DFT results

Crystal, Space group, Case, Theory, Remark, Result
fcc Ca, Fm-3m, structure optimized with r2SCAN, HSE06 + Boltzmann transport with a constant mean free path, the same calculation in r2SCAN missed its lab check, Hall carrier concentration nH at 295 K (from the magnitude of the mean RH) 26.5 ×10²² cm⁻³; μH(295 K) per nm of mean free path 0.182 cm²/Vs
wurtzite ZnO, P63mc, "interstitial N, charge +1, spin 1, about Cs symmetry, nucleus: O with 4 Zn at 1.92 to 1.98 Å, 2.95 Å from the atom with the most spin, mean of 2 alike", HSE06 hybrid DFT, -, isotropic ¹⁷O hyperfine constant A_iso -4.99 MHz; ¹⁷O dipolar hyperfine coupling T (A∥ = a_iso + 2T) -2.17 MHz; ¹⁷O CQ -0.97 MHz; asymmetry parameter η 0.60; net spin within the atom's Voronoi cell 0.023 electrons; s-orbital spin population in the atom's PAW sphere 0.001 electrons
hexagonal Al5W, P6_322, O_i, RPBE, not checked against measurements, defect formation energy relative to the lowest-energy O site at the Al-rich limit where a native defect becomes spontaneous 0.00 eV; defect formation energy relative to the lowest-energy O site at the W-rich limit where a native defect becomes spontaneous 0.00 eV; relative formation energy of O (most stable site = 0) at chemical potentials midway between the two limits 0.00 eV
NH on Mo(111), -, 1.2 nm² of surface per periodic cell, rev-vdW-DF2, the surface itself rearranges; at best metastable in rev-vdW-DF2, "electron work function at a surface coverage of 15.0 nm⁻² 3.53 eV; Δq_Bader per adsorbate (mean, negative for electron gain) at 15.0 nm⁻² -0.84 e"
short-circuited RuAl(001)/wz-Al0.67Sc0.33N(0001)/RuAl(001) heterostructure with each electrode terminated by its Ru plane, -, "8 cation planes thick, ordered alloy with zigzag chains of the rarer cation, CsCl-type RuAl strained to fit the film, abrupt single-domain model, planes counted from the interface that the polarization points away from", r²SCAN+rVV10, not checked against measurements; the electrode is strained by up to 5.5%, layer-resolved out-of-plane cation–anion polar shift (cation layer 7) 0.47 Å; layer-resolved out-of-plane cation–anion polar shift (cation layer 8) 0.48 Å
amorphous-phase InGaZnO4, -, "O atom (bonded to 3 In at 2.08 to 2.14 Å), pristine structure from quench run 4", LAK on r²SCAN geometries, such values missed their lab check; a learned potential made the glass, ¹⁷O quadrupolar coupling constant C_Q 4.15 MHz
rock-salt TiN Σ3 (55-7)/(-1-13)[1-10] asymmetric tilt grain boundary, -, -, RPBE, not checked against measurements, grain boundary formation energy 2.207 J m-2
wurtzite AlN, P63mc, "Li on Al's site next to interstitial H, in its lowest form at each charge", HSE06 hybrid DFT, not checked against measurements, "min eig(Pij), elastic dipole tensor, q = -1, EF − E_VBM = 0 (positive for expansion) 1.4 eV; median eigenvalue of Pij for q = -1 and EF = Ev (positive = lattice expansion) 10.5 eV; largest eigenvalue of the defect force-dipole tensor at charge -1, with the Fermi level at the valence band edge (positive when the defect expands the lattice) 10.5 eV"
free-standing (011) slab of monoclinic (P21/c) HfO2 with 8 cation layers, -, 1 HF adsorbed on each surface per 37 Å² cell, r²SCAN+rVV10, not checked against measurements, "Δd_1,2/d_bulk (cation layers counted from the surface, average of both surfaces) -8.1 %; Δd_2,3/d_bulk (cation layers counted from the surface, average of both surfaces) 2.8 %; Δd_3,4/d_bulk (cation layers counted from the surface, average of both surfaces) -1.4 %; Δd_4,5/d_bulk (cation layers counted from the surface, average of both surfaces) 0.9 %"
(CH3)3CNH2 on NH-precovered Rh(111) (7.9 NH/nm²), -, 1.01 nm² of surface per periodic cell, rev-vdW-DF2, -, "r_max(C–C), adsorbate-internal bonds 1.54 Å; C–N bond distance in the adsorbate 1.48 Å"
SiF2 adsorbed on the α-cristobalite SiO2 (101) surface (4.9 single silanols nm⁻²), -, "coverage 0.61 × 10¹⁴ cm⁻², molecular state", r²SCAN+rVV10, "at best metastable, as a reacted form is lower in r2SCAN+rVV10", "E_def,surf 0.21 eV; E(adsorbate in adsorbed geometry) − E(relaxed free adsorbate) 0.07 eV; interaction energy of the deformed adsorbate and surface -1.08 eV; nonlocal dispersion contribution to the adsorption energy -0.14 eV; adsorption-induced change in zero-point energy 0.04 eV; maximum adsorbate vibrational wavenumber (harmonic approximation) 762 cm-1"
otherwise hydrogen-terminated Si(110) surface, -, "band of the Si-H stretch of SiH bonded to Ge (one mode per cell) at the reacting site after the step SiH2Cl* → SiH* + HCl(g) (at two bonded surface atoms (Ge-SiH2Cl and Ge-H)), cell covering 1.3 square nanometres", GGA-PBEsol, the product may have lower forms, average interatomic distance in the bonds that stretch 1.544 Å
"cubic ZrO2 (111) slab model (space group P-43m, 3 cation layers, no substrate)", -, "bare surfaces, constrained to its original symmetry", LDA on r²SCAN+rVV10 geometries, not checked against measurements, bulk energy of the parent phase with respect to monoclinic P21/c bulk 65.1 meV per cation
anatase TiO2 supercell of 24 formula units with 2 Ti replaced by Sc and 1 O vacancy, -, "most stable configuration found, fully relaxed cell, orthorhombic Pmm2, parent anatase axes with a ≤ b", PBEsol on r²SCAN+rVV10 geometries, this method missed its lab check, high-frequency dielectric constant along a 6.52; high-frequency dielectric constant along b 6.28; clamped-ion dielectric constant in the c direction 5.94
Ru(0001) (clean surface), -, "ordered monolayer of the phosphonic acid C4H11O3P (R-PO(OH)2 → RPO3H* + ½ H2, R = butyl), molecular coverage 3.17 nm⁻², 1 per periodic cell", rev-vdW-DF2, not checked against measurements, "per-molecule reaction energy ΔEr (from the uncoated surface and gaseous reactant, ΔEr < 0 favorable) -2.31 eV; ΔE_rxn per unit area (vs uncoated surface + gas, negative if exothermic) -7.3 eV/nm²; work function of the surface without the monolayer 5.38 eV"
the reaction SiH4* + I* → SiH3* + HI* on Si-terminated Mo3Si(110), -, -, harmonic transition-state theory on rev-vdW-DF2, this method missed its lab check on barriers, "log10(kf/s⁻¹) at 200 °C, per site at unit coverages -3.1; log10(kf/s⁻¹) at 300 °C, per site at unit coverages 0.0; log10(kf/s⁻¹) at 400 °C, per site at unit coverages 2.1; 300 °C reverse rate constant per site at unit coverages, log10(k/s⁻¹) 8.4"
gas-phase dissociative attachment (e + BH(NH2)2 → NH2 + BH(NH2)⁻), -, -, B2GP-PLYP-D3(BJ)//ωB97X-D3(BJ), not checked against measurements, thermochemical threshold at 0 K 5.72 eV
3C polytype of SiC (F-43m) in which arsenic substitutes for 0.926% of the carbon atoms (4.5×10²⁰ dopants per cm³), -, "periodically doped with neutral impurities, r2SCAN cell parameters from before doping, excluding SOC", TASK on r²SCAN geometries, not checked against measurements, "dopant-induced shift of the lowest CBM sublevel -0.158 eV; spectral weight of the lowest sublevel of the split CBM 33 %; energy shift on doping of the second-lowest component of the split conduction band minimum 0.001 eV; spectral weight (split conduction band edge, 2nd-lowest level) 67 %"
OH on Ni(111), -, 0.85 nm² of surface per periodic cell, rev-vdW-DF2, not checked against measurements, "average formation energy per adsorbate at a coverage of 1.2 nm⁻², relative to gas-phase H2O and H2 -0.37 eV; average formation energy per adsorbate at a coverage of 4.7 nm⁻², relative to gas-phase H2O and H2 -0.27 eV; average formation energy per adsorbate at a coverage of 7.1 nm⁻², relative to gas-phase H2O and H2 -0.22 eV; average formation energy per adsorbate at a coverage of 9.4 nm⁻², relative to gas-phase H2O and H2 -0.17 eV"
antiparallel bilayer of WS2 on MoS2 midway between AbA BaB and AbA CbC stacking, -, "bottom-up stacking notation, uppercase anions, strained into a commensurate 1×1 cell", optB86b-vdW, not checked against measurements, "Δφ (electrostatic potential in vacuum, above minus below) 29.9 mV"
appearance of Cl⁺ from gaseous PtCl3 under electron impact (co-products: PtCl2 + 2 e⁻), -, -, r²SCAN-D4//ωB97X-D3(BJ), not checked against measurements, thermochemical threshold at 0 K 15.03 eV
bare (110) face of tungsten, -, "reaction SiH2I2 → SiHI* + H* + I* (in which further bonds part too), cell footprint 1.13 nm²", rev-vdW-DF2//r²SCAN+rVV10, not checked against measurements; other bonds change too, reaction energy from the separated reactants to the adsorbed products -4.80 eV
reaction cyclo[C(CH2CH3)CH2CH2CHCH]* → EtCpH* + H* on Al-terminated RuAl(100), -, EtCpH: 1-ethylcyclopentadiene, rev-vdW-DF2, -, "C–H distance in the transition state, breaking bond 1.52 Å; magnitude of the TS imaginary frequency with the slab atoms held fixed 1255 cm-1; net Bader charge on the adsorbate in the activated complex -1.38 e; ZPE correction to Ea,fwd -0.18 eV"
cyclic fragment cyclo[C(CH2CH3)(SiCl2)CHCHCHCH] on the Si-terminated IrSi(011) slab (cell axes b < a < c), -, -, rev-vdW-DF2, this method missed its lab check, "reaction energy of formation from gaseous CH4, SiH4, HCl and H2 2.40 eV"
hexagonal Si2Ta, P6_222, "Co replacing Ta at a stacking fault with (0001) fault plane, 1/6[2-1-10] translation across the fault plane", r2SCAN meta-GGA, -, "cobalt Bader net charge at the nearest site to the fault plane 0.04 e; dNN(Co), site closest to fault plane 2.504 Å; cobalt Bader net charge away from the fault (bulk-like site) 0.03 e; nearest-neighbor distance of Co far from the fault 2.526 Å; V_rel (far from the fault) -5.9 Å³"
Si–Br bond scission by HF2⁻(aq) in the Si(SiH3)3–Br cluster representing a halogen-etched Si surface, -, "plus 3 explicit H2O, etchant conc. 1 M, proceeding associatively", ωB97M-V/SMD//B3LYP-D4, "this method missed its lab check; no saddle was found, so a constrained structure stands in for it", "first transition-state free energy referenced to the reactants at infinite separation (silicon–fluorine bond formation, 25 °C) 28.7 kJ/mol; Gibbs free energy of TS2 (Si–Br bond cleavage) relative to the separated reactants at 25 °C 25.3 kJ/mol"
ligand-exchange channel of the gas-phase Ga(CH3)3 + SiH3N(CH3)2 reaction leading to Ga(N(CH3)2)(CH3)2 + SiH3CH3, -, -, ωB97M-V//ωB97X-D3(BJ), not checked against measurements, enthalpy of the singlet transition state relative to the separated reactants at 298 K 48.2 kJ/mol
Al(EtCp)(CH3)2 adsorbed on Al/Ni-terminated NiAl(110), -, -, detailed balance with unit sticking on rev-vdW-DF2, this method missed its lab check on binding energies, log10 of the rate constant for desorption in s⁻¹ at 200 °C 6.6; log10 of the rate constant for desorption in s⁻¹ at 300 °C 8.9; log10 of the rate constant for desorption in s⁻¹ at 400 °C 10.4
a-In–Ga–Zn–O with cation ratio In:Ga:Zn = 10:1:1, -, "In atom (bonded to 6 O; 3.43 Å from the defect) at an O vacancy (charge 0; the missing O was bonded to 2 In and 1 Zn; nearest metals In at 1.7 Å, In at 1.9 Å, Zn at 2.1 Å, In at 3.4 Å and In at 3.5 Å)", r2SCAN meta-GGA, not checked against measurements; a learned potential made the glass; it may ionize in a larger cell; with the core hole its sign may differ, initial-state In 1s binding energy relative to the average for indium in the defect-free film 0.18 eV; initial-state In 1s core-level binding energy shift relative to the same atom in the defect-free structure -0.06 eV
CH adsorbed on the Si-terminated C54 TiSi2(111) surface, -, -, rev-vdW-DF2, -, nearest-neighbour C_ads–Si_surf distance 1.88 Å; nearest-neighbour C_ads–Ti_surf distance 2.22 Å; C–H bond distance in the adsorbate 1.10 Å
a-In-Ga-O (In:Ga = 2:1) containing an O_i defect, -, "where the defect of charge 0 is a peroxide species, first O coordinated to Ga at 1.88 Å and In at 2.39 Å, second to Ga at 1.90 Å and In at 2.23 Å, EF at the bottom of the conduction band, with respect to 1/2 O2", r2SCAN meta-GGA, "a learned potential made the glass; not checked against measurements, and a related check on crystals missed; one site in one model", ΔEf (charge 0) 0.68 eV; ΔEf (charge -2) -0.54 eV
HfO2/SiO2 on Si(110), -, Si atom (bonded to 3 O at 1.61 to 1.68 Å and 1 Si at 2.36 Å; 1.4 Å from the defect's centre; 1.3 Å into the amorphous SiO2 from the SiO2/HfO2 interface nearest the channel's upper face) at an O vacancy (charge 0; 1.6 Å into the amorphous SiO2 from the SiO2/HfO2 interface nearest the channel's upper face) in a stack, PBEsol ΔSCF on HSE06 geometries, atoms' shifts narrowly missed their lab check; one small model of the interface; the frozen core made Si's shifts 12% too large in test molecules; includes this model's interface dipole, Si 2p CLS vs. the average BE inside defect-free Si 2.64 eV; initial-state Si 2p CLS vs. the mean line of the defect-free Si interior 1.16 eV; final-state contribution to the Si 2p core-level shift relative to the mean line inside defect-free Si 1.48 eV